First-principles data

As_{Te} (next to 1 Bi and 2 Sb) in a sheet of Bi2Sb2SeTe5 (x_As = 20%) was studied in PBEsol, where its work function equals 5.07 eV.
Within r²SCAN+D3(BJ), a sheet of W2MoS5Se (space group Cm) (1 layer) is found to have a mean distance to the nearest neighbour of 2.414 Å, a height between the outermost atoms of 3.292 Å, a lattice constant a of 3.195 Å and a lattice constant b of 16.58 Å.
Zn substituting for Bi in a sheet of Bi2Te3 (7.14% Zn) was studied in r²SCAN, where its work function equals 5.62 eV.
Within SCAN, CuAgTi3TeP6O24 (space group R3) (remark: doubtful) is found to have a mean electron effective mass of 5.25 electron masses.